AlSb (aluminium antimonide), Mn dopant on an Al site (MnAl), charge state -1, 5 unpaired electrons, free-carrier scattering neglected, defect concentration 1 × 10²⁰ cm⁻³; r2SCAN + T-matrix and Boltzmann transport (remark: this method missed its lab check on dopants that give free carriers; the defect's scattering is probably a little low; leaves out scattering by the defect's spin or reorientation); mean phonon-defect scattering rate (0.5 THz) 0.043 ns⁻¹; mean phonon-defect scattering rate (1 THz) 1.1 ns⁻¹; mean phonon-defect scattering rate (1.5 THz) 38 ns⁻¹; mean phonon-defect scattering rate (2 THz) 61 ns⁻¹; mean phonon-defect scattering rate (3 THz) 36 ns⁻¹